Calculated properties

[r2SCAN meta-GGA] omega-phase Zr: energy of the highest-frequency phonon mode = 26 meV